Calculated properties

defect chalcopyrite Ga2Te4Zn (I-4); HSE06 with spin-orbit coupling where it matters, averaged at 300 K, over all directions; average effective mass of holes with the HSE06 hybrid functional: 0.53 m_0
tetragonal BeCdP4Sn2 (I-4); HSE06 with spin-orbit coupling where it matters, averaged at 300 K, over all directions; average effective mass of holes with the HSE06 hybrid functional: 0.42 m_0
defect chalcopyrite CdIn2Te4, carriers: holes; HSE06 with spin-orbit coupling where it matters, averaged at 300 K, over all directions; average effective mass of holes with the HSE06 hybrid functional: 0.52 m_0
rhombohedral BiInSe3 (R3m); HSE06 with spin-orbit coupling where it matters, averaged at 300 K, over all directions; average effective mass of holes with the HSE06 hybrid functional: 0.38 m_0
tetragonal Cu2GeMgTe4 (I-42m), carriers: holes; HSE06 with spin-orbit coupling where it matters, averaged at 300 K, over all directions; average effective mass of holes with the HSE06 hybrid functional: 0.45 m_0
2H-WTe2 (P63/mmc), carriers: holes; HSE06 with spin-orbit coupling where it matters, averaged at 300 K, over all directions; average effective mass of holes with the HSE06 hybrid functional: 0.45 m_0
orthorhombic Ga5P3Se3 (Pmm2), carriers: holes; HSE06 with spin-orbit coupling where it matters, averaged at 300 K, over all directions; average effective mass of holes with the HSE06 hybrid functional: 0.69 m_0
tetragonal AgGaSe4Zn2 (I-42m); HSE06 with spin-orbit coupling where it matters, averaged at 300 K, over all directions; average effective mass of holes with the HSE06 hybrid functional: 0.76 m_0
orthorhombic AsInSeZn (Pmn21), carriers: holes; HSE06 with spin-orbit coupling where it matters, averaged at 300 K, over all directions; average effective mass of holes with the HSE06 hybrid functional: 0.34 m_0
rhombohedral AlPSi (R3m); HSE06 with spin-orbit coupling where it matters, averaged at 300 K, over all directions; average effective mass of holes with the HSE06 hybrid functional: 0.62 m_0
rhombohedral Ge2I6Pb (R-3m); HSE06 with spin-orbit coupling where it matters, averaged at 300 K; average effective mass of holes with the HSE06 hybrid functional: 1.14 m_0
orthorhombic AlSbTeZn (Pmn21); HSE06 with spin-orbit coupling where it matters, averaged at 300 K, over all directions; average effective mass of holes with the HSE06 hybrid functional: 0.42 m_0
monoclinic AsCd2P3Si2 (C2); HSE06 with spin-orbit coupling where it matters, averaged at 300 K, over all directions; average effective mass of holes with the HSE06 hybrid functional: 0.38 m_0
Ca3Ga2N4 (C2/c); HSE06 with spin-orbit coupling where it matters, averaged at 300 K, over all directions; average effective mass of holes with the HSE06 hybrid functional: 0.75 m_0
monoclinic CsIn5S8 (C2/m); HSE06 with spin-orbit coupling where it matters, averaged at 300 K, over all directions; average effective mass of holes with the HSE06 hybrid functional: 1.31 m_0
monoclinic AgAsO2 (C2); HSE06 with spin-orbit coupling where it matters, averaged at 300 K, over all directions; average effective mass of holes with the HSE06 hybrid functional: 1.73 m_0